Formula & Symmetry & Case & Theory & Remark & Calculated minimum direct band gap [eV] & measured \\
\hline
BN & - & sheet, +2.25% biaxial strain in its plane & HSEsol & - & 5.879 & - \\
Ca3AsI3 & Pm-3m & - & GW (G₀W₀@PBE) & - & 2.451 & - \\
cubic Na$_{3}$Sb & - & - & GW (G₀W₀@PBE) & - & 1.109 & Na3Sb (hexagonal, P63/mmc): band gap = 1.1 eV (n-type photocathode) \\
AlB$_{3}$N$_{2}$P$_{2}$ & P$\bar{6}$m2 & at the lattice parameters of GaB$_{3}$N$_{2}$P$_{2}$ & rev-vdW-DF2 & doubtful: the gap is so narrow that the bands may be crossed or inverted & 0.120 & - \\
InGaAlN$_{3}$ & P3m1 & at 3 GPa & HSE06@PBE & - & 1.947 & - \\
Sc$_{3}$TaO$_{7}$ & C222$_{1}$ & - & HSE & - & 5.071 & - \\
CsInCl$_{4}$ & P4$_{2}$/nmc & at 4 GPa & HSE & - & 5.024 & - \\
CuSn$_{2}$SbF$_{8}$ & P4mm & - & SCAN & - & 1.932 & - \\
AlIn$_{3}$N$_{4}$ & Cm & -2.25% equibiaxial strain in (010), other strain components zero & GGA-PBEsol & - & 0.613 & - \\
ZnSe & P6$_{3}$mc & at the lattice parameters of ZnS & GGA-PBE & - & 1.852 & unstrained ZnSe (wurtzite, P63mc): band gap = 2.8 eV (0 K, direct) \\
Zn$_{2}$GeSiN$_{4}$ & P2$_{1}$ & - & HSE06@PBE & - & 3.937 & - \\
Sn2Pb2SSe3 & Pm & at 2 GPa & PBE0@PBE & - & 1.607 & - \\